Calculated properties

compound	symmetry	system	theory	theoretical E_gap [eV]
Cs3Au2I	Immm, #71	-2% uniaxial strain along [001]	r²SCAN+SOC	3.01